Calculated properties

We ran DFT-r2SCAN on NaYMnO4 (sodium yttrium manganese oxide) (Pbcm) and found that its bulk modulus B_0 is 125 GPa.
We ran r2SCAN+rVV10 on Na3Cd14RhTe16 (sodium cadmium rhodium telluride) (C2) and found that its bulk modulus B_0 is 39 GPa.
When Ni12Sb3As2 (P2/m) is calculated with r2SCAN+rVV10, the bulk modulus B_0 is 171 GPa.
We ran DFT-r2SCAN on GaNb3O6 (gallium niobium oxide) (P6_3/mcm) and found that its bulk modulus B_0 is 174 GPa.
When SrCeGd11Cu3O24 (P1) is calculated with DFT-r2SCAN, the bulk modulus B_0 is 133 GPa.
When K3SbSe3S (R3c) is calculated with r2SCAN+rVV10, the bulk modulus B_0 is 17 GPa.
We ran r2SCAN+rVV10 on KCdCl3 (Pnma) and found that its bulk modulus B_0 is 27 GPa.
When TaCo4Ga3 intermetallic (Pmmn) is calculated with DFT-r2SCAN, the bulk modulus B_0 is 196 GPa.